Simulation summary

PBEsol run on Cs2Ag2CrTe4 in C2/m finished: electronic density of states near the Fermi level (within about 0.4 eV) = 0.398 states/eV per atom, DOS spin polarization near EF = 21.54 %, largest on-site spin moment = 3.093 μB